First-principles data

Compound & Space group & System & Method & Remark & Volume [Å³/atom] \\
\hline
Pd₂AuZn₃ & P4/mmm & external pressure of 5 GPa & LAK & - & 15.0 \\
Mo₂CuRuNi₂Ga₂ & C222 & - & PET-OMat-S (machine-learned potential) & - & 13.5 \\
Mg₃Mn₂FePt₆ & Cmmm & - & HSE06 & not the ground state & 15.3 \\
Ba3CaTe4 & Cmmm & - & optB88-vdW & - & 40.9 \\
LuGaO₃ & Imma & - & HSE06 & - & 10.9 \\
Ti₂InB₆ & R-3m & - & HSE06 & - & 9.3 \\
LiHgBiF6 & P3 & - & SevenNet-l3i5 (machine-learned potential) & - & 12.9 \\
BaSr2S3 & P-3m1 & - & LDA & - & 27.4 \\
Ni5Ge & Cmmm & - & MACE-MPA-0 (machine-learned potential) & - & 11.2 \\
Zr₄GeC₂P & P-6m2 & - & PET-OMAD-S (machine-learned potential) & - & 15.7 \\
NbIrCu₄ & F-43m & - & r2SCAN+SOC & - & 12.6 \\
MgBeSe₂ & P-4m2 & - & PBEsol & - & 21.2 \\
Ta₄W & R-3m & - & r2SCAN+rVV10 & - & 17.5 \\
CoPtNiSi₃ & R3m & - & HSE06 & - & 13.4 \\
InGa₂NAs₂ & Imm2 & - & HSE06 & - & 20.0 \\
tetracobalt nitride (Co₄N) & Pm-3m & +2.4% isotropic strain within the (001) plane & PBEsol & - & 10.2 \\
NbPdPt & I4mm & - & PET-OMat-S (machine-learned potential) & - & 16.4 \\
TaMo₇ & P4/mmm & - & r2SCAN+D3(BJ)+SOC & - & 15.7 \\
ordered Sc₀.₂₅Al₀.₇₅N & Pm & +1% isotropic strain within the (100) plane & r2SCAN & - & 11.4 \\
Zr₄PdAg & P4/mmm & - & PBEsol & - & 20.0 \\
Cd₄SSe₂Te & R3m & +2% isotropic strain within the (10-10) plane & LDA & - & 28.6 \\
Y2CoCuC & P4/mmm & - & HSE06 & - & 17.4 \\
NbCo3Al2 & P4/mmm & at 20 GPa & r2SCAN & - & 11.2 \\
Gd3GaO & Pm-3m & - & HSE12s & not the ground state & 21.9 \\